Compound; Space group; System; Functional; Remark; Result
NbNi2; #227; +1.6% biaxial strain in (001), no Poisson relaxation; PET-OMat-S (machine-learned potential); -; "elastic strain energy 8.834 meV per atom; average in-plane stress (tensile positive) 6.544 GPa"
TiNb4C4; I4/m; -2% uniaxial strain along [110]; HSE06; -; calculated band gap E_g 0.00 eV
alpha-SeO2; -; strained +2.25% in shear between [110] and [001]; r2SCAN+D3(BJ); -; "median energy of optical transitions 7.221 eV; elastic strain energy 0.148 meV per atom; stress in shear 0.174 GPa"
ordered Si0.2Ge0.8; #166; -; r2SCAN+rVV10; doubtful: it includes the strain energy of another functional's geometry; formation energy from the elements 0.01 eV/atom
Lu2NBi; #129; -; PBEsol; -; lowest optical-branch frequency at the BZ center (negative for an imaginary mode) 46.76 1/cm
HgSbAs; #12; -; HSE06+D3(BJ); -; electronic density of states near the Fermi level (within about 0.2 eV) 0.290 states/eV per atom
Cr2BiTe6; P-31m; spins ferromagnetic; PBEsol; -; formation energy from the elements -0.10 eV/atom
ZrAu2Al; #194; -; SOGGA; -; volume 18.0 A^3/atom